Calculated properties

1. bare Mo(110) slab, reaction Ta(NMe2)5 → TaC8H24N4* + C2H6N* (Ta(NMe2)5 = pentakis(dimethylamido)tantalum), 1.12 nm² supercell: rev-vdW-DF2//r2SCAN+rVV10 (remark: r2SCAN+rVV10 missed its lab check on barriers; the adsorbed molecule has a nearly broken bond; the saddle may be that of another motion) activation barrier (from the adsorbed state) 1.18 eV
2. F-Si(100) surface (2×1, 1 F on each dimer atom), etch step F2(g) → F (on a further Si and a further Si) + F (on the site's neighbour Si), with the surface's Si-Si parted (the first reaction of F2 near the Si-Si back bond of (*Si)2(*SiF)SiF; biaxially strained by +2%), 1.23 nm² surface cell: r2SCAN+rVV10 (remark: this method missed its lab check on barriers; another bond may react more easily; no saddle was found) activation barrier (from the start of the path) 0.00 eV
3. Ru(0001), with a quarter layer of O in hcp hollows (2×2), reaction H2 → H* + H* (dissociative adsorption), 1.01 nm² cell: rev-vdW-DF2//r2SCAN+rVV10 (remark: r2SCAN+rVV10 missed its lab check on barriers) activation barrier (from the adsorbed state) 0.10 eV, transition-state energy (relative to the separated reactants) -0.44 eV, reverse barrier 0.12 eV
4. Cl-terminated Si₀.₅Ge₀.₅(100)-(2×1) surface with one Cl per dimer atom, etch step (*Ge)(*GeCl)(*Si)SiCl + HCl(g) → (*Ge)(*Si)SiCl2 + *GeHCl (HCl breaking the Si-Ge dimer bond), 1.22 nm² surface cell: rev-vdW-DF2//r2SCAN+rVV10 (remark: r2SCAN+rVV10 missed its lab check on barriers; one random arrangement of the alloy) activation barrier (from the adsorbed state) 1.57 eV, transition-state energy (relative to the separated reactants) 1.42 eV, reverse barrier 1.47 eV, overall barrier (largest rise from any state to a later one) 1.57 eV